monoclinic Cd₃Ca₂Se₄Te (Cm) (+1.5% uniaxial deformation along [100]) was studied in DFT (PBEsol), where its average volume per atom equals 24.8 Å³/atom.
GaAl3N2P2 (P3m1) was studied in DFT (PBEsol) (remark: without LO-TO splitting), where its top zone-centre optical mode equals 687 cm⁻¹.
tetragonal Al₄InN₂As₃ (I4̄m2) was studied in HSE06 hybrid DFT, where its calculated VBM–CBM gap equals 0.00 eV.
Within HSE06 hybrid DFT, orthorhombic Pd₃MnO₆ (Cmmm) is found to have an average volume per atom of 11.0 Å³/atom.
Within MACE-MPA-0+D3(BJ) (machine-learned potential), orthorhombic Zn₄CdSe₄Te (Imm2) (at 1 gigapascals) (remark: without LO-TO splitting) is found to have a top zone-centre optical mode of 236 cm⁻¹.
Within PET-MAD-S 1.6 (machine-learned potential), trigonal Au₃Ca₂ (P3̄m1) is found to have an average volume per atom of 25.4 Å³/atom.
Within MACE-MPA-0 (machine-learned potential), monoclinic Sn₂ZrCaO₇ (C2) is found to have a minimum optical phonon frequency ω_min at the Γ point (imaginary modes negative) of 59.87 cm⁻¹.
rhombohedral RbCsH₂ (R3m) was studied in optB88-vdW, where its elastic tensor component C13 equals 4.08 GPa, its elastic tensor component C33 equals 31.19 GPa, its elastic tensor component C44 equals 7.31 GPa, its ν (Hill average) equals 0.230, its aggregate compressional wave velocity V_P equals 2.680 km s⁻¹ and its transverse acoustic velocity v_T in polycrystalline form equals 1.587 km s⁻¹.
Ti3ReNi2 (P4/mmm) (+3% uniaxial strain along [100]) was studied in r2SCAN meta-GGA, where its c-axis lattice parameter equals 8.658 angstrom, its mass per unit volume equals 8.787 g/cm^3, its mean distance to the closest neighbouring atom equals 2.622 angstrom, its smallest first-neighbour distance of nickel equals 2.591 angstrom, its d_max from Ni to its first coordination shell equals 3.183 angstrom and its average transverse strain equals -1.039 %.
zinc-blende HgSe (biaxially strained by -2% in the (110) plane) was studied in PBEsol+D3, where its minimum optical phonon frequency ω_min at the Γ point (imaginary modes negative) equals 139.1 cm⁻¹.
Within DFT (PBEsol), tetragonal SnIn₂ZnAs₄ (I4̄2m) is found to have a minimum optical phonon frequency ω_min at the Γ point (imaginary modes negative) of 53.15 cm⁻¹.
Within DFT (PBEsol), trigonal Ti₂NbC₂N (P3m1) (remark: without LO-TO splitting) is found to have a top zone-centre optical mode of 658 cm⁻¹.